Relaxed structures from a DFT study of these cases:
- the reaction Zr* + F* + Hdmae(g) → Zr(dmae)* + HF(g) (dmae = 2-dimethylaminoethoxide) at a top Zr atom (originally bonded to 6 F; already out on the surface, 6.4 Å from its lattice site) on fluorinated monoclinic ZrO2(-111), with 18.0 F per nm²
- the reaction Zr(dmae)* + 3 F* → Zr vacancy + ZrF3(dmae)(g) (dmae = 2-dimethylaminoethoxide) at a top Zr atom (originally bonded to 6 F; already out on the surface, 6.4 Å from its lattice site) on fluorinated monoclinic ZrO2(-111), with 18.0 F per nm²
- the reaction Zr* + 4 F* → Zr vacancy + ZrF4(g) at a top Zr atom (originally bonded to 6 F; already out on the surface, 6.4 Å from its lattice site) on fluorinated monoclinic ZrO2(-111), with 18.0 F per nm²
- the reaction Zr* + 4 F* + Hdmae(g) → Zr vacancy + ZrF3(dmae)(g) + HF(g) (dmae = 2-dimethylaminoethoxide) at a top Zr atom (originally bonded to 6 F; already out on the surface, 6.4 Å from its lattice site) on fluorinated monoclinic ZrO2(-111), with 18.0 F per nm²
- a top Zr atom (originally bonded to 6 F; already out on the surface, 6.4 Å from its lattice site) carrying 1 dmae (the surface has 1 F fewer; dmae = 2-dimethylaminoethoxide) on fluorinated monoclinic ZrO2(-111), with 18.0 F per nm²

They can include metastable forms and reference structures, such as a clean host or a free molecule. Learned potentials proposed many of the starting structures, and made any amorphous part.

A slab (C4F47H10NO49Zr36), relaxed in r2SCAN+rVV10 with the first 48 atoms held:
147
Lattice="11.9703 0 0 -4.9808 11.1149 0 0 0 30" pbc="T T F"
F 9.416 1.998 6.005
F 3.769 5.708 6.004
F -1.879 9.416 6
F 6.556 1.361 6.582
F 0.907 5.067 6.582
F 7.224 8.771 6.582
F 2.499 2.951 6.812
F 8.819 6.657 6.812
F 3.168 10.36 6.813
F -0.054 2.424 6.918
F 6.268 6.127 6.92
F 0.618 9.832 6.919
F 1.662 0.015 7.116
F 7.983 3.722 7.116
F 2.332 7.427 7.116
F 10.669 0.321 7.457
F 5.018 4.027 7.457
F -0.633 7.733 7.457
Zr 9.733 2.516 7.792
Zr 4.082 6.221 7.793
Zr -1.568 9.925 7.79
O 4.276 0.652 7.855
O -1.375 4.358 7.854
O 4.945 8.062 7.856
Zr 6.382 0.217 8.083
Zr 0.73 3.923 8.081
Zr 7.05 7.628 8.082
Zr 3.832 2.529 8.253
Zr -1.818 6.235 8.253
Zr 4.502 9.94 8.254
F 8.421 0.907 8.529
F 2.77 4.612 8.528
F -2.88 8.319 8.529
Zr 0.496 0.382 8.725
Zr 6.815 4.087 8.724
Zr 1.165 7.793 8.724
F 1.828 2.098 8.913
F 8.149 5.802 8.914
F 2.499 9.507 8.915
O 5.924 2.207 8.965
O 0.273 5.912 8.964
O 6.593 9.617 8.966
O -0.662 2.122 9.224
O 5.658 5.827 9.225
O 0.008 9.533 9.225
O 8.57 3.279 9.473
O 2.92 6.984 9.473
O -2.73 10.69 9.473
O 3.839 2.942 10.214
O -1.803 6.661 10.2
O 4.526 10.4 10.191
O 1.015 3.928 10.547
O 7.336 7.628 10.535
O 6.658 0.247 10.556
O 0.235 0.313 10.813
O 6.55 4.003 10.826
O 0.894 7.705 10.842
Zr 6.205 9.43 11.125
Zr 5.548 2.044 11.176
Zr -0.093 5.734 11.163
O 4.247 0.457 11.347
Zr -0.269 2.36 11.276
O -1.401 4.157 11.309
O 4.915 7.865 11.252
Zr 6.039 6.074 11.357
Zr 0.408 9.77 11.354
Zr 8.61 3.548 11.493
Zr 2.963 7.252 11.534
Zr -2.679 10.968 11.512
O 9.756 1.752 11.603
O 4.082 5.436 11.583
O -1.573 9.156 11.608
Zr 8.445 0.166 11.78
Zr 2.816 3.858 11.82
Zr -2.856 7.554 11.768
O 2.474 9.313 12.04
O 1.76 1.874 12.12
O 8.086 5.576 12.1
O -3.975 9.405 12.302
O 7.358 2.008 12.375
O 1.685 5.677 12.368
O 4.51 2.917 12.717
O -1.181 6.617 12.682
O 5.181 10.299 12.677
F -0.202 2.767 13.347
O 6.054 6.459 13.419
O 0.504 10.086 13.409
F 8.925 3.778 13.648
O 3.344 7.494 13.628
O 2.652 0.003 13.804
O 8.109 0.011 13.895
O -3.281 7.457 13.914
O 2.423 3.723 13.952
F 0.809 7.569 14.088
O 0.212 0.162 14.227
Zr 1.443 1.792 14.235
Zr 7.675 5.5 14.216
Zr 2.237 9.221 14.183
O 6.533 3.82 14.432
F 0.003 5.207 14.504
Zr -3.557 9.474 14.478
F 5.588 1.379 14.568
Zr 7.739 2.063 14.723
Zr 2.002 5.739 14.678
Zr -1.234 6.971 14.729
F 6.335 8.84 14.736
Zr 5.252 10.923 14.66
Zr 4.531 3.432 14.793
O 9.777 1.698 14.909
O 4.094 5.371 15.029
O -1.556 8.982 14.961
Zr -0.618 10.788 15.083
Zr 4.885 7.214 15.181
F 3.216 1.759 15.405
F 4.041 9.324 15.403
F 9.389 5.623 15.462
F 6.757 6.333 15.831
F 1.121 9.779 15.808
F 0.394 2.279 15.898
F 2.599 7.379 15.865
F 8.484 3.311 16.222
F 7.419 0.965 16.26
F 1.841 4.809 16.341
F -0.223 6.966 16.375
F -3.749 9.798 16.355
F 5.047 3.084 16.604
F 10.717 0.136 16.655
F -0.966 10.931 16.941
Zr 10.335 2.313 16.974
F 4.956 7.524 17.048
O -1.1 4.074 17.536
H 1.502 0.962 17.662
H 1.461 3.233 17.886
H 0.373 5.33 18.238
F 9.151 1.705 18.327
C -0.176 4.437 18.543
C 0.942 0.862 18.588
H -4.598 11.045 18.559
N 0.011 1.999 18.746
C 0.779 3.272 18.732
H 1.652 0.838 19.421
H -0.728 4.67 19.46
H 1.375 3.37 19.648
H 10.734 0.911 20.05
C -0.681 1.845 20.044
H 10.586 2.659 20.198
H 0.058 1.841 20.853

A slab (C4F47H10NO49Zr36), relaxed in r2SCAN+rVV10 with the first 48 atoms held:
147
Lattice="11.9703 0 0 -4.9808 11.1149 0 0 0 30" pbc="T T F"
F 9.416 1.998 6.005
F 3.769 5.708 6.004
F -1.879 9.416 6
F 6.556 1.361 6.582
F 0.907 5.067 6.582
F 7.224 8.771 6.582
F 2.499 2.951 6.812
F 8.819 6.657 6.812
F 3.168 10.36 6.813
F -0.054 2.424 6.918
F 6.268 6.127 6.92
F 0.618 9.832 6.919
F 1.662 0.015 7.116
F 7.983 3.722 7.116
F 2.332 7.427 7.116
F 10.669 0.321 7.457
F 5.018 4.027 7.457
F -0.633 7.733 7.457
Zr 9.733 2.516 7.792
Zr 4.082 6.221 7.793
Zr -1.568 9.925 7.79
O 4.276 0.652 7.855
O -1.375 4.358 7.854
O 4.945 8.062 7.856
Zr 6.382 0.217 8.083
Zr 0.73 3.923 8.081
Zr 7.05 7.628 8.082
Zr 3.832 2.529 8.253
Zr -1.818 6.235 8.253
Zr 4.502 9.94 8.254
F 8.421 0.907 8.529
F 2.77 4.612 8.528
F -2.88 8.319 8.529
Zr 0.496 0.382 8.725
Zr 6.815 4.087 8.724
Zr 1.165 7.793 8.724
F 1.828 2.098 8.913
F 8.149 5.802 8.914
F 2.499 9.507 8.915
O 5.924 2.207 8.965
O 0.273 5.912 8.964
O 6.593 9.617 8.966
O -0.662 2.122 9.224
O 5.658 5.827 9.225
O 0.008 9.533 9.225
O 8.57 3.279 9.473
O 2.92 6.984 9.473
O -2.73 10.69 9.473
O 3.83 2.951 10.209
O -1.811 6.648 10.204
O 4.529 10.39 10.196
O 6.651 0.237 10.499
O 0.985 3.906 10.51
O 7.34 7.649 10.528
O 0.226 0.295 10.832
O 6.549 4.001 10.832
O 0.887 7.716 10.836
Zr 5.549 2.02 11.092
Zr -0.086 5.722 11.135
Zr 6.22 9.421 11.131
O 4.251 0.472 11.326
Zr -0.274 2.342 11.297
Zr 6.027 6.063 11.331
O 4.928 7.862 11.273
O -1.385 4.144 11.384
Zr 0.382 9.772 11.351
Zr 2.952 7.225 11.539
Zr -2.686 10.978 11.543
O 9.726 1.74 11.617
Zr 8.613 3.565 11.557
O 4.071 5.424 11.551
O -1.579 9.151 11.578
Zr 8.432 0.157 11.746
Zr 2.74 3.882 11.804
Zr -2.868 7.565 11.769
O 2.452 9.331 12.031
O 1.768 1.899 12.103
O 8.081 5.619 12.072
O 7.28 1.955 12.326
O 1.677 5.667 12.253
O -3.972 9.384 12.366
O 4.541 2.99 12.694
O -1.161 6.638 12.683
O 5.161 10.318 12.677
F -0.249 2.51 13.399
O 5.978 6.274 13.422
O 0.463 10.083 13.428
O 3.42 7.54 13.603
O 8.723 3.705 13.683
O -2.261 11.085 13.678
O 8.116 0.052 13.937
O -3.249 7.404 13.92
O 2.385 3.716 13.969
F 0.888 7.494 14.097
Zr 2.212 9.204 14.132
Zr 7.727 5.453 14.197
O 0.22 0.044 14.327
Zr 1.481 1.685 14.323
F 0.01 5.041 14.329
Zr 7.743 2.112 14.531
F 6.245 8.758 14.474
F 5.638 1.366 14.607
Zr 4.526 3.383 14.6
Zr -3.529 9.434 14.576
Zr 5.26 10.81 14.648
Zr -1.178 6.883 14.665
O 6.475 3.793 14.759
F 9.806 1.64 14.985
Zr 1.86 5.532 15.107
Zr 4.859 7.107 15.063
O -1.486 8.846 15.057
O 4.044 5.251 15.164
Zr -0.666 10.732 15.184
F 3.386 1.851 15.413
F 3.967 9.28 15.354
F 9.444 5.58 15.506
F 6.713 6.247 15.801
F 1.151 9.693 15.799
F 0.685 2.279 15.938
F 2.742 7.215 15.957
F -2.727 10.838 15.995
F 0.164 6.533 16.194
F 7.609 1.808 16.406
F 7.867 8.725 16.372
F 5.817 10.474 16.573
F 1.903 4.518 16.676
F 4.661 0.228 16.949
F 5.227 7.822 16.919
H 1.473 1.206 18.213
H 0.341 3.201 18.236
Zr 6.567 9.113 18.186
H 10.657 1.281 18.373
O -4.288 10.517 18.769
F 7.379 7.535 18.889
C 1.425 0.563 19.098
H 2.447 0.256 19.348
C 0.072 3.396 19.286
H -0.766 4.097 19.288
F 5.002 9.358 19.25
C 10.505 1.566 19.43
H 9.659 2.256 19.463
H 0.92 3.88 19.775
H 10.241 0.669 19.991
N -0.306 2.205 20.021
C 0.804 1.309 20.285
H 1.596 1.901 20.753
H 0.483 0.56 21.016

A slab (C4F47H10NO49Zr36), relaxed in r2SCAN+rVV10 with the first 48 atoms held:
147
Lattice="11.9703 0 0 -4.9808 11.1149 0 0 0 30" pbc="T T F"
F 9.416 1.998 6.005
F 3.769 5.708 6.004
F -1.879 9.416 6
F 6.556 1.361 6.582
F 0.907 5.067 6.582
F 7.224 8.771 6.582
F 2.499 2.951 6.812
F 8.819 6.657 6.812
F 3.168 10.36 6.813
F -0.054 2.424 6.918
F 6.268 6.127 6.92
F 0.618 9.832 6.919
F 1.662 0.015 7.116
F 7.983 3.722 7.116
F 2.332 7.427 7.116
F 10.669 0.321 7.457
F 5.018 4.027 7.457
F -0.633 7.733 7.457
Zr 9.733 2.516 7.792
Zr 4.082 6.221 7.793
Zr -1.568 9.925 7.79
O 4.276 0.652 7.855
O -1.375 4.358 7.854
O 4.945 8.062 7.856
Zr 6.382 0.217 8.083
Zr 0.73 3.923 8.081
Zr 7.05 7.628 8.082
Zr 3.832 2.529 8.253
Zr -1.818 6.235 8.253
Zr 4.502 9.94 8.254
F 8.421 0.907 8.529
F 2.77 4.612 8.528
F -2.88 8.319 8.529
Zr 0.496 0.382 8.725
Zr 6.815 4.087 8.724
Zr 1.165 7.793 8.724
F 1.828 2.098 8.913
F 8.149 5.802 8.914
F 2.499 9.507 8.915
O 5.924 2.207 8.965
O 0.273 5.912 8.964
O 6.593 9.617 8.966
O -0.662 2.122 9.224
O 5.658 5.827 9.225
O 0.008 9.533 9.225
O 8.57 3.279 9.473
O 2.92 6.984 9.473
O -2.73 10.69 9.473
O 3.827 2.945 10.207
O -1.817 6.653 10.202
O 4.527 10.382 10.202
O 6.653 0.235 10.5
O 0.976 3.88 10.506
O 7.351 7.65 10.539
O 0.238 0.301 10.833
O 6.552 3.997 10.83
O 0.878 7.728 10.831
Zr 5.553 2.015 11.086
Zr -0.086 5.717 11.123
Zr 6.225 9.419 11.131
O 4.242 0.471 11.319
Zr -0.291 2.343 11.288
Zr 6.027 6.059 11.339
O 4.944 7.861 11.281
O -1.393 4.137 11.378
Zr 0.384 9.773 11.357
O 4.079 5.427 11.538
Zr 2.946 7.231 11.544
Zr -2.68 10.961 11.541
O 9.716 1.738 11.6
Zr 8.607 3.561 11.559
O -1.583 9.147 11.597
Zr 8.429 0.149 11.755
Zr 2.754 3.907 11.797
Zr -2.872 7.559 11.782
O 2.441 9.334 12.035
O 1.758 1.894 12.15
O 8.068 5.617 12.088
O 1.685 5.675 12.158
O 7.284 1.947 12.337
O -3.983 9.395 12.393
O 4.569 2.992 12.668
O -1.181 6.594 12.679
O 5.194 10.349 12.678
F -0.276 2.497 13.408
O 5.927 6.172 13.449
O 0.465 10.141 13.428
O 3.472 7.591 13.586
O 8.746 3.691 13.689
O -2.285 11.099 13.691
O 8.134 0.034 13.942
O 2.454 3.729 13.94
O -3.25 7.398 13.926
F 0.811 7.589 14.037
Zr 2.186 9.166 14.143
Zr 7.736 5.447 14.213
Zr 1.479 1.706 14.251
F 0.106 5.057 14.319
O 0.215 0.096 14.472
Zr 7.78 2.096 14.537
F 6.184 8.737 14.467
F 5.659 1.37 14.63
Zr 4.578 3.343 14.58
Zr -1.124 6.873 14.648
Zr -3.536 9.421 14.61
Zr 5.231 10.726 14.66
O 6.515 3.767 14.784
F 9.833 1.582 15.026
O -1.49 8.834 15.05
Zr 4.778 6.998 15.084
Zr -0.667 10.725 15.187
F 3.376 1.836 15.385
O 4.009 5.117 15.36
F 3.872 9.271 15.427
Zr 1.801 5.126 15.542
F -2.482 5.565 15.488
F 0.95 2.936 15.778
F 6.707 6.228 15.799
F 1.118 9.662 15.813
F 2.613 7.041 15.857
F -2.693 10.8 16.036
F 0.154 6.397 16.249
F 7.803 8.698 16.348
F 7.65 1.792 16.422
F 5.8 10.401 16.616
F 4.693 0.273 16.934
F 5.157 7.782 16.879
F 2.048 4.605 17.325
H 0.231 1.217 17.785
H 9.916 1.214 17.799
Zr 6.533 9.094 18.252
H 2.394 0.513 18.535
F 7.193 7.374 18.766
O -3.75 9.95 18.772
C 9.864 0.942 18.851
C 0.317 1.016 18.857
H 9.011 0.281 19.009
C 1.543 0.154 19.124
N 11.094 0.249 19.254
F 4.952 8.935 19.35
H 9.72 1.858 19.436
H 0.368 1.982 19.379
H 1.836 0.197 20.18
C 11.065 0.048 20.714
H 6.925 10.545 21.028
H 5.163 10.653 20.979
H 11.117 1.013 21.234
